Calculated properties

ordered Sn0.5Ge0.5S (010) surface in Cm, t_film = 3.9 Å; GGA-PBEsol; specific surface energy: 0.2 J m⁻²
PtCoO2 (11-20) surface in R-3m, t_film = 4.2 Å; PET-MAD-S 1.6 (machine-learned potential); specific surface energy: 2.2 J m⁻²
PbSnSSe (11-20) surface in R3m, t_film = 6.3 Å; rVV10 (remark: doubtful: it includes the strain energy of another functional's geometry); specific surface energy: 0.6 J m⁻²
ScZr3Si4 (100) surface in Imm2, t_film = 9.5 Å; GGA-PBE; specific surface energy: 2.2 J m⁻²
Li2Bi2Se3S (100) surface in Imm2, t_film = 14.0 Å; RPBE (remark: doubtful: it includes the strain energy of another functional's geometry); specific surface energy: 0.2 J m⁻²
CoNiSi2As2 (11-20) surface in R3m, t_film = 6.1 Å; GGA-PBE; specific surface energy: 0.7 J m⁻²
PtPd2Ni3Si3 (010) surface in Amm2, t_film = 15.9 Å; r²SCAN (remark: doubtful: it includes the strain energy of another functional's geometry); specific surface energy: 1.8 J m⁻²
CuO in P42/mmc, (101) surface, 5.1 Å film; RPBE (remark: doubtful: it includes the strain energy of another functional's geometry); specific surface energy: 0.3 J m⁻²
NbWSi4 (100) surface in Cmmm, t_film = 4.6 Å; vdW-DF-cx (remark: doubtful: it includes the strain energy of another functional's geometry); specific surface energy: 2.5 J m⁻²
TaSiC2 (11-20) surface in R3m, t_film = 9.6 Å; GGA-PBE (remark: doubtful: it includes the strain energy of another functional's geometry); specific surface energy: 1.8 J m⁻²
Ta2WCN2 (010) surface in Amm2, t_film = 9.2 Å; PET-OMAD-S (machine-learned potential); specific surface energy: 3.3 J m⁻²
Mn3Ni6InGa2 (10-10) surface in P-3m1, t_film = 7.2 Å; GGA-PBE; specific surface energy: 1.6 J m⁻²
GdPt3 in Pm-3m, (111) surface, 9.4 Å film; GGA-PBE (remark: doubtful: it includes the strain energy of another functional's geometry); specific surface energy: 1.4 J m⁻²
L10 FeNi (110) surface, t_film = 8.7 Å; WC (remark: doubtful: it includes the strain energy of another functional's geometry); specific surface energy: 2.7 J m⁻²
W2MoN3 (11-20) surface in P-6m2, t_film = 4.3 Å; SevenNet-l3i5 (machine-learned potential); specific surface energy: 1.6 J m⁻²
C40 TaSi2 in P6222, (0001) surface, 11.0 Å film; r²SCAN (remark: doubtful: it includes the strain energy of another functional's geometry); specific surface energy: 2.5 J m⁻²
TaMoC2 (11-20) surface in P-6m2, t_film = 4.4 Å; GGA-PBEsol; specific surface energy: 3.4 J m⁻²
Pd2BiSb (11-20) surface in P-6m2, t_film = 10.5 Å; MACE-MPA-0 (machine-learned potential); specific surface energy: 0.7 J m⁻²
AlBN2 in P3m1, (11-20) surface, 4.3 Å film; PW91 (remark: doubtful: it includes the strain energy of another functional's geometry); specific surface energy: 1.5 J m⁻²
Al2InGaO6 in P-3m1, (10-10) surface, 5.4 Å film; revPBE (remark: doubtful: it includes the strain energy of another functional's geometry); specific surface energy: 0.8 J m⁻²
Al2Cu (001) surface in Immm, t_film = 8.3 Å; PET-MAD-S 1.6 (machine-learned potential); specific surface energy: 1.1 J m⁻²
hcp Ag in P63/mmc, (0001) surface, 12.1 Å film; PET-OMAD-S (machine-learned potential); specific surface energy: 1.0 J m⁻² [experimental value: Ag (Fm-3m): mean surface energy 1.14 J/m² (crystal-vapor)]
NaCr2S4 (110) surface in P2/m, t_film = 9.0 Å; PET-OMat-S (machine-learned potential); specific surface energy: 0.4 J m⁻²
beta-Si3N4 (0001) surface in P63/m, t_film = 7.3 Å; LDA (remark: doubtful: it includes the strain energy of another functional's geometry); specific surface energy: 3.1 J m⁻² [experimental value: Si3N4 (phase not stated): mean surface energy 1.8 J/m² (powder, clean, not oxidised)]